First-principles data

r²SCAN+rVV10 run on ZrO2, tetragonal, S.G. P42/nmc, cation sites 3.12% Mg and 6.25% Nb, stress-free, one quasi-random Zr29Nb2MgO64 cell finished: effective coordination number around O = 3.2, mean bond length at O sites = 2.135 angstrom
r²SCAN+rVV10 run on Si:Hf0.5Zr0.5O2, tetragonal P42/nmc, 6.25% cation-site substitution with 3.12% O-site vacancies that are not charge-compensated, stress-free, one quasi-random Hf15Zr15Si2O62 cell (remark: the tetragonal cell is distorted, and is tetragonal only on average) finished: effective coordination number around O = 3.0, mean bond length at O sites = 2.083 angstrom
r²SCAN+rVV10 run on Pca2_1 ZrO2:(Al,Gd) with 3.12% Al and 3.12% Gd on the cation sublattice and 1.56% charge-compensating V_O on the O sublattice, stress-free, one quasi-random Zr30AlGdO63 cell finished: effective coordination number around O = 3.3, mean bond length at O sites = 2.132 angstrom
r²SCAN+rVV10 run on polar orthorhombic (Pca21) Hf0.5Zr0.5O2 with Sr on 6.25% of the cation sites and compensating vacancies on 3.12% of the O sites, (001) film at -2% biaxial strain, one quasi-random Hf15Zr15Sr2O62 cell finished: effective coordination number around O = 3.3, mean bond length at O sites = 2.119 angstrom
r²SCAN+rVV10 run on monoclinic ZrO2 (P21/c) alloyed with Lu and Ta at 3.12% and 3.12% of the metal sites, respectively, stress-free, one quasi-random Zr30LuTaO64 cell finished: effective coordination number around O = 3.4, mean bond length at O sites = 2.141 angstrom
r²SCAN+rVV10 run on antipolar Pbca phase of ZrO2 with Ga and Ta substituted on 12.5% and 12.5% of the cation sites, respectively, stress-free, one quasi-random Zr24Ga4Ta4O64 cell finished: effective coordination number around O = 3.3, mean bond length at O sites = 2.113 angstrom
r²SCAN+rVV10 run on tetragonal (P42/nmc) ZrO2 with Gd on 12.5% of the cation sites, Ti on 6.25% of the cation sites and compensating vacancies on 3.12% of the O sites, stress-free, one quasi-random Zr26Gd4Ti2O62 cell finished: effective coordination number around O = 3.4, mean bond length at O sites = 2.153 angstrom
r²SCAN+rVV10 run on tetragonal (P42/nmc) Hf0.5Zr0.5O2 with Si on 6.25% of the cation sites, clamped to the polar phase's (001) plane at -1% biaxial strain, in its own lowest orientation, one quasi-random Hf15Zr15Si2O64 cell (remark: the tetragonal cell is distorted, and is tetragonal only on average) finished: effective coordination number around O = 3.0, mean bond length at O sites = 2.066 angstrom
r²SCAN+rVV10 run on gadolinium-doped tetragonal Hf0.5Zr0.5O2 (space group P42/nmc) with Gd on 6.25% of its cation sites and compensating vacancies on 1.56% of its O sites, clamped to the polar phase's (111) plane at +1% biaxial strain, in its own lowest orientation, one quasi-random Hf15Zr15Gd2O63 cell (remark: the tetragonal cell is distorted, and is tetragonal only on average) finished: effective coordination number around O = 3.3, mean bond length at O sites = 2.150 angstrom
r²SCAN+rVV10 run on lithium- and yttrium-codoped wurtzite ZnO, with 4.17% and 4.17% of cation sites occupied, respectively, stress-free, one quasi-random Zn44Li2Y2O48 cell finished: effective coordination number around O = 4.0, mean bond length at O sites = 1.974 angstrom
r²SCAN+rVV10 run on antipolar Pbca phase of HfO2 with Y and Ta substituted on 3.12% and 3.12% of the cation sites, respectively, stress-free, one quasi-random Hf30YTaO64 cell finished: effective coordination number around O = 3.4, mean bond length at O sites = 2.131 angstrom
r²SCAN+rVV10 run on antipolar o-Hf0.5Zr0.5O2 (Pbca) with 6.25% Sc cation substitution compensated by 1.56% vacancies on the O sublattice, clamped to the polar phase's (001) plane at +2% biaxial strain, in its own lowest orientation, one quasi-random Hf15Zr15Sc2O63 cell finished: effective coordination number around O = 3.4, mean bond length at O sites = 2.149 angstrom